Computed values

Within DFT-HSE06, a regular Si-Si bond with added H near the interface of nitrided SiO2 on Si(001) (1.2 Å into the Si from interface 1) (remark: one site in one model; not checked against measurements) is found to have a binding energy (positive if bound) relative to interstitial H 8.6 Å into the Si (Fermi level at the VBM of Si) of 0.89 eV, a binding energy (positive if bound) relative to interstitial H 8.6 Å into the Si (Fermi level at mid-gap of Si) of 0.89 eV and a binding energy (positive if bound) relative to interstitial H 8.6 Å into the Si (Fermi level at the CBM of Si) of 0.82 eV.